DFT results

Q: What does r2SCAN meta-GGA give for MnCaAs2 (space group Imm2)?
A: The net spin moment is 0.00 μB per atom.

Task: estimate the r2SCAN meta-GGA result for Na2CuCoF6 (space group P1).
Answer: net spin moment 0.20 μB per atom

Q: What does r2SCAN meta-GGA give for NaAu5In6 (space group P6/mmm)?
A: The net spin moment is 0.00 μB per atom.

Q: What does r2SCAN+rVV10 give for CdCaCs4Se4 (space group I222)?
A: The net spin moment is 0.00 μB per atom.

Task: estimate the r2SCAN meta-GGA result for PtNi3N (space group Pm-3m).
Answer: net spin moment 0.32 μB per atom

Q: What does DFT (PBE) give for TbRhSn2 (space group Cmcm) (remark: 4f moments left out)?
A: The net spin moment is 0.00 μB per atom.

Task: estimate the r2SCAN+rVV10 result for K2TcI6 (space group Fm-3m).
Answer: net spin moment 0.00 μB per atom

Q: What does r2SCAN+rVV10 give for BiLuCl6 (space group Pmn2_1)?
A: The net spin moment is 0.00 μB per atom.

Q: What does r2SCAN meta-GGA give for Mg3Lu (space group P6_3/mmc)?
A: The net spin moment is 0.00 μB per atom.

Task: estimate the r2SCAN meta-GGA result for CsH2P3O9 (space group P1).
Answer: net spin moment 0.00 μB per atom

Q: What does r2SCAN meta-GGA give for Al2CuZr (space group Cmcm)?
A: The net spin moment is 0.00 μB per atom.

Task: estimate the r2SCAN meta-GGA result for CoCeP (space group P6_3/mmc).
Answer: net spin moment 0.03 μB per atom

Task: estimate the r2SCANh result for W2InLiO8 (space group C2/c).
Answer: net spin moment 0.00 μB per atom

Task: estimate the r2SCAN+rVV10 result for MnNH5 (space group C2/m).
Answer: net spin moment 0.00 μB per atom

Task: estimate the r2SCANh result for SrCa2Bi2 (space group Pnma).
Answer: net spin moment 0.00 μB per atom

Q: What does r2SCAN meta-GGA give for Rb3ZnF5 (space group P4/mmm)?
A: The net spin moment is 0.00 μB per atom.

Q: What does r2SCAN+U give for Pa3Fe4RbO12 (space group Amm2)?
A: The net spin moment is 0.00 μB per atom.

Task: estimate the DFT (PBE) result for Be2BO2N (space group P3m1).
Answer: net spin moment 0.00 μB per atom

Q: What does r2SCAN+rVV10 give for PbSn2BrF5 (space group P4mm)?
A: The net spin moment is 0.00 μB per atom.

Task: estimate the r2SCAN+U result for Ti3MnO6 (space group C2/c).
Answer: net spin moment 0.00 μB per atom

Q: What does r2SCAN meta-GGA give for LuCa2F7 (space group Aem2)?
A: The net spin moment is 0.00 μB per atom.

Task: estimate the r2SCAN+rVV10 result for CuAgCl2 (space group P2/m).
Answer: net spin moment 0.00 μB per atom

Q: What does r2SCAN+U give for KMn4O8 (space group C2/m) (remark: the magnetic order is undecided)?
A: The net spin moment is 0.38 μB per atom.

Q: What does r2SCAN meta-GGA give for BaBC3N3 (space group R-3c)?
A: The net spin moment is 0.00 μB per atom.